Simulation summary

L21 Co₂MnAl
functional: r²SCAN
average interband ε_2 from 800 to 2500 nm: 26.9
spectrally averaged (700–1350 nm) volume-normalised absorption of a small nanosphere in water: 5.6 μm² per μm³
spectrally averaged (400–700 nm) volume-normalised absorption of a small nanosphere in water: 7.4 μm² per μm³

HfZr2Bi3 (Cmcm)
functional: r²SCAN
average interband ε_2 from 800 to 2500 nm: 26.6
spectrally averaged (700–1350 nm) volume-normalised absorption of a small nanosphere in water: 4.0 μm² per μm³
spectrally averaged (400–700 nm) volume-normalised absorption of a small nanosphere in water: 11.1 μm² per μm³

MnPd₄Au₃ intermetallic (No. 139)
functional: r²SCAN
average interband ε_2 from 800 to 2500 nm: 34.2
spectrally averaged (700–1350 nm) volume-normalised absorption of a small nanosphere in water: 5.1 μm² per μm³
spectrally averaged (400–700 nm) volume-normalised absorption of a small nanosphere in water: 16.9 μm² per μm³

Fe₂Co₃ intermetallic (No. 139)
functional: r²SCAN
average interband ε_2 from 800 to 2500 nm: 19.9
spectrally averaged (700–1350 nm) volume-normalised absorption of a small nanosphere in water: 5.958 μm² per μm³
spectrally averaged (400–700 nm) volume-normalised absorption of a small nanosphere in water: 13.6 μm² per μm³

La3Te2S (P-3m1)
functional: r2SCAN+rVV10
average interband ε_2 from 800 to 2500 nm: 14.0
spectrally averaged (700–1350 nm) volume-normalised absorption of a small nanosphere in water: 21.0 μm² per μm³
spectrally averaged (400–700 nm) volume-normalised absorption of a small nanosphere in water: 21.7 μm² per μm³

indium selenide In₃Se₂ (No. 166)
functional: r2SCAN+rVV10
average interband ε_2 from 800 to 2500 nm: 16.3
spectrally averaged (700–1350 nm) volume-normalised absorption of a small nanosphere in water: 21.59 μm² per μm³
spectrally averaged (400–700 nm) volume-normalised absorption of a small nanosphere in water: 9.3 μm² per μm³

Heusler Co₂MnSn
functional: r²SCAN
average interband ε_2 from 800 to 2500 nm: 7.2
spectrally averaged (700–1350 nm) volume-normalised absorption of a small nanosphere in water: 9.4 μm² per μm³
spectrally averaged (400–700 nm) volume-normalised absorption of a small nanosphere in water: 9.0 μm² per μm³

Nb4AlC3 (P63/mmc)
functional: r²SCAN
average interband ε_2 from 800 to 2500 nm: 19.6
spectrally averaged (700–1350 nm) volume-normalised absorption of a small nanosphere in water: 2.5 μm² per μm³
spectrally averaged (400–700 nm) volume-normalised absorption of a small nanosphere in water: 9.5 μm² per μm³

thorium copper silicide ThCu₂Si₂ (No. 139)
functional: r²SCAN
average interband ε_2 from 800 to 2500 nm: 27.7
spectrally averaged (700–1350 nm) volume-normalised absorption of a small nanosphere in water: 5.5 μm² per μm³
spectrally averaged (400–700 nm) volume-normalised absorption of a small nanosphere in water: 11.3 μm² per μm³

titanium niobium nitride TiNb₃N₄ (No. 221)
functional: r²SCAN
average interband ε_2 from 800 to 2500 nm: 14.1
spectrally averaged (700–1350 nm) volume-normalised absorption of a small nanosphere in water: 0.83 μm² per μm³
spectrally averaged (400–700 nm) volume-normalised absorption of a small nanosphere in water: 31.0 μm² per μm³

praseodymium silver antimonide PrAgSb₂ (No. 129)
functional: r²SCAN
average interband ε_2 from 800 to 2500 nm: 15.9
spectrally averaged (700–1350 nm) volume-normalised absorption of a small nanosphere in water: 6.7 μm² per μm³
spectrally averaged (400–700 nm) volume-normalised absorption of a small nanosphere in water: 14.1 μm² per μm³

platinum telluride Pt₃Te₂ (No. 155)
functional: r²SCAN
average interband ε_2 from 800 to 2500 nm: 33.2
spectrally averaged (700–1350 nm) volume-normalised absorption of a small nanosphere in water: 4.7 μm² per μm³
spectrally averaged (400–700 nm) volume-normalised absorption of a small nanosphere in water: 18.2 μm² per μm³